Ag(100) on top of DyCl3(010) by r2SCAN+rVV10 with HSE06 band edges (remark: this method failed a lab check: a barrier's change between two metals on one substrate; 4f levels left out) => electron Schottky barrier 0.31 eV, hole Schottky barrier 4.48 eV
monoclinic MoO2(10-1) on top of Cu2SiS3(010) by r2SCAN+rVV10 with HSE06 band edges (remark: this method failed a lab check: a barrier's change between two metals on one substrate) => electron Schottky barrier 1.79 eV, hole Schottky barrier 0.72 eV
Co(0001) on AlF3(01−12) (rhombohedral trifluoride structure) by r2SCAN+rVV10 (remark: this method failed a lab check: a work of adhesion's change between two substrates) => interface separation energy 0.45 J/m², Wad (capped at 2γ_metal) 0.45 J/m², Young contact angle θY 145 deg
BeSiN2(010)/CaIr2P2(10-10) junction by r2SCAN+rVV10 => work of separation per unit area 1.73 J/m², minimum distance across the interface d_min 2.09 Å, interfacial dipole energy 1.89 eV
ThGe(100)/Ta2AlC(0001) junction by r2SCAN+rVV10 => work of separation per unit area 3.32 J/m², minimum distance across the interface d_min 2.61 Å, contact potential difference Φ(ThGe) − Φ(Ta2AlC) -1.24 eV
interstitial H at the SiO2/Si(110) interface, abrupt model, 1.59×10¹⁴ cm⁻² by DFT-r2SCAN (remark: another sort of site lies lower; a nearly equal site gives another shift; includes band bending; an idealized interface; this method failed its lab check) => ΔV_dopant (electron energy, SiO2 − Si) -0.37 eV
Sb2S3(100)/SmSF(001) interface by r2SCAN+rVV10 with HSE06 band edges (remark: 4f levels left out) => valence band offset Ev(Sb2S3) − Ev(SmSF) 0.83 eV, conduction band offset Ec(Sb2S3) − Ec(SmSF) 0.58 eV
a-ZrO2 with a largely disordered Au3Pb metal gate, interfacial oxygen 7 nm⁻² by r2SCAN with HSE06 band edges (remark: a learned potential made the glass; doubtful) => hole Schottky barrier 2.229 eV
Im-3m Ra(110) on F-43m InAs(110) by r2SCAN+rVV10 with HSE06 band edges (remark: this method failed a lab check: a barrier's change between two metals on one substrate) => electron Schottky barrier -0.36 eV, hole Schottky barrier 0.65 eV
NbSe3(10-1)/CuSbS2(001) junction by r2SCAN+rVV10 (remark: this method failed a lab check: work of separation) => work of separation per unit area 0.33 J/m²
I-42d ZnSnP2(100) on P-4m2 AlInP2(001) [zincblende (100)], fit 3 by r2SCAN+rVV10 (remark: not checked against measurements) => valence band offset Ev(ZnSnP2) − Ev(AlInP2) 0.33 eV, conduction band offset Ec(ZnSnP2) − Ec(AlInP2) -0.18 eV
Gd5Si3 in contact with Si(100), with Te segregated at the interface by DFT-r2SCAN => interface energy E_int -0.18 J/m²
TaN in contact with CdTe(001) by r2SCAN with HSE06 band edges (remark: this method failed a lab check: a barrier's change between two contacts on one III–V crystal; this method failed a lab check: a barrier's change between two nitrides or other such compounds on Si or Ge) => electron Schottky barrier 0.41 eV, hole Schottky barrier 0.83 eV
NbB2(11-20) on top of BaSrTi2O6(110) [perovskite (100)] by r2SCAN+rVV10 with HSE06 band edges (remark: this method failed a lab check: a barrier's change between two metals on one substrate) => electron Schottky barrier 0.29 eV, hole Schottky barrier 3.02 eV
interfacial Al occupying the Si site in the C54-TiSi2(111)/Si(001) contact, 1.12×10¹⁴ cm⁻² by DFT-HSE06 (remark: an idealized interface; the same calculation in r2SCAN failed its lab check) => barrier height for electrons (ΦB,n) 0.52 eV, φB,p 0.63 eV
Ni3Sn4(001)/SiC2N4(110) junction by r2SCAN+rVV10 => minimum distance across the interface d_min 2.00 Å, interfacial dipole energy -1.10 eV
Ag2BaGeS4(100)/TlSbTe2(0001) junction by r2SCAN+rVV10 => work of separation per unit area 0.26 J/m², minimum distance across the interface d_min 3.28 Å, interfacial dipole energy 0.66 eV
monolayer MoxW1−xTe2 (x = 0.5) stacked on monolayer MoSeS by r2SCAN+rVV10 with HSE06 band edges => conduction band offset Ec(Mo0.5W0.5Te2) − Ec(MoSeS) 0.630 eV
Ni3Al in contact with AlGaN2(0001) by r2SCAN with HSE06 band edges (remark: this method failed its lab check) => electron Schottky barrier 2.15 eV, hole Schottky barrier 2.03 eV
a-B0.6Lu0.4O1.5/GaN gate stack by r2SCAN with hybrid band edges (remark: a learned potential made the glass; this method failed a lab check: barrier for electrons) => conduction band offset Ec(B0.6Lu0.4O1.5) − Ec(GaN) 3.195 eV
tin replacing silicon at the interface between TiN(001) and Si(001), 1.35×10¹⁴ cm⁻² by DFT-r2SCAN (remark: an idealized interface; this method failed its lab check) => relative energy when substituting for Si in the bulk-like region of Si (main interface site = 0) 0.48 eV, ΔE (substituting for Si in Si atomic layer 7, with respect to the main interfacial site) 0.46 eV, energy at the substitutional site in the third Si atomic layer relative to the main interface site 0.11 eV, energy difference ΔE (substitutional site in the 2nd Si atomic plane minus main interfacial site) 0.08 eV, energy difference ΔE for Si-site substitution in the first Si atomic layer, measured from the main interface site 0.00 eV
film of Ca(001) on rock salt-structured TiN(110) by r2SCAN+rVV10 => interface separation energy 2.51 J/m², Wad (capped at 2γ_metal) 1.10 J/m², Young contact angle θY 0 deg, interface spacing 1.88 Å
HfO2(010) [Pbca]/Ru(10-11) junction by r2SCAN+rVV10 (remark: this method missed its lab check) => optical dielectric constant of the film along the surface normal 4.88
NiSb in contact with CdSe(0001) by DFT-r2SCAN => interface energy E_int 0.74 J/m²